DFT results

1. Hf4TiAl3 (Fmmm, orthorhombic), +3% (001) biaxial strain: r²SCAN volume 19 Å³/atom